Simulation summary

* FeP5O15 (P21/m, No. 11): r2SCAN+U+rVV10 shifted to the HSE06 gap theoretical onset above band gap 0.20 eV, onset of direct absorption at 10 per μm 3.50 eV, direct absorption at 589 nm 0.00 per μm, efficiency of an ideal solar cell 0.5 μm thick by direct absorption 6.3 %